compound	symmetry	case	method	remark	ΔE_f [eV]
potassium niobium arsenide (K7NbAs4)	Pmn21, #31	point defect V_K× (3-fold site), 24-atom cell, from the pure elements	PBEsol	-	1.27
ScHfPt6 intermetallic	P4/mmm, #123	point defect Hf_Sc×, 32-atom cell, from the pure elements	SOGGA	doubtful: it includes the strain energy of another functional's geometry	-0.36
GeLa2Pt4Si3	P-4m2, #115	point defect V_Pt× (site 2 of 3), 30-atom cell, from the pure elements	PBEsol	-	2.09
radium zirconium tin oxide (Ra2ZrSnO6)	Fm-3m, #225	point defect V_Zr×, 40-atom cell, from the pure elements	PBEsol	-	16.27
Zr2MnPt9	P4/mmm	neutral Pt vacancy (site 3 of 4), 24-atom cell, from the pure elements	r2SCAN+rVV10	doubtful: it includes the strain energy of another functional's geometry	2.43
CFe2Ge2ScY	Cm, #8	point defect Fe_C×, 28-atom cell, from the pure elements	r²SCAN	-	3.43
Al2Ga3N4P	Cm, #8	point defect Al_Ga× (site 1 of 3), 30-atom cell, from the pure elements	r2SCAN-L	doubtful: it includes the strain energy of another functional's geometry	-1.52
TiNi6Ge	P4/mmm	neutral Ge vacancy, 32-atom cell, from the pure elements	r²SCAN	-	2.75
GeSe6Sn5	C2/m, #12	point defect Sn_Se× (site 2 of 2), 36-atom cell, from the pure elements	PBEsol	doubtful	1.57
Bi2Sb4Se4Te5	P1, #1	point defect Se_Sb× (site 2 of 4), 30-atom cell, from the pure elements	rVV10	-	1.19
B6Ba2O12Pb	R-3, #148	point defect Pb_i×, 42-atom cell, from the pure elements	LDA	doubtful: it includes the strain energy of another functional's geometry	1.72
Hf5ZrC4N2	P3m1	neutral C vacancy (site 3 of 4), 48-atom cell, from the pure elements	optB88-vdW	doubtful: it includes the strain energy of another functional's geometry	2.05
RuNi2Al3 intermetallic	P-3m1, #164	point defect Al_Ru×, 36-atom cell, from the pure elements	LDA	doubtful: it includes the strain energy of another functional's geometry	1.14
SrZn2Al6	P4/mmm	neutral Zn vacancy, 36-atom cell, from the pure elements	rev-vdW-DF2	doubtful: it includes the strain energy of another functional's geometry	0.74
Pd4Zn2GaSn intermetallic	P4/mmm, #123	point defect Sn_Pd×, 32-atom cell, from the pure elements	HSE06	doubtful: it includes the strain energy of another functional's geometry	2.55
BaPt2P2	I4/mmm	neutral P interstitial, 25-atom cell, from the pure elements	LDA	doubtful: it includes the strain energy of another functional's geometry	0.93
Sc2AgAl2 intermetallic	P4/mbm, #127	point defect Al_i×, 30-atom cell, from the pure elements	PET-OMat-S (machine-learned potential)	-	-0.24
Ge3Hf5N	P63/mcm, #193	point defect V_Ge×, 36-atom cell, from the pure elements	r²SCAN	-	3.59
ZnSb2Te	R3m	neutral Zn-on-Te antisite, 28-atom cell, from the pure elements	PET-MAD-S 1.6+D3(BJ) (machine-learned potential)	-	2.95
Zr3PdCu2Al3 intermetallic	P31m, #157	point defect Zr_Al×, 27-atom cell, from the pure elements	r²SCAN	-	2.20
SeTeZn2	R3m, #160	point defect Te_Zn× (next to 3 Se and 1 Te), 28-atom cell, from the pure elements	r2SCAN+SOC	doubtful: it includes the strain energy of another functional's geometry	3.06
Mn2Fe3Ni3 intermetallic	P4mm, #99	point defect V_Ni× (next to 4 Fe, 4 Mn and 4 Ni), 32-atom cell, from the pure elements	r²SCAN	-	2.17
Mg4NbPd5 intermetallic	P4/mmm, #123	point defect V_Nb×, 40-atom cell, from the pure elements	r²SCAN	-	1.87
beryllium zinc telluride (BeZnTe2)	P3m1, #156	point defect Zn_Te× (next to 1 Be and 3 Zn), 36-atom cell, from the pure elements	HSE06	-	3.68